Compound	Case	Functional	Remark	Defect formation energy at charge +1, measured from the H-passivated configuration of the site [eV]	Defect formation energy at charge 0, measured from the H-passivated configuration of the site [eV]	Defect formation energy at charge -1, measured from the H-passivated configuration of the site [eV]
C dangling bond (backed by three Si, a C adatom over a second-layer C) near the interface of SiO2 on the polar faces of 4H-SiC	0.4 Å into the amorphous SiO2 from interface 1, the Si face, (0001), of 4H-SiC against SiO2, Fermi level at the VBM of 4H-SiC, against H2 molecules	hybrid DFT (HSE06)	one site in one model; not checked against measurements	-0.09	2.39	5.65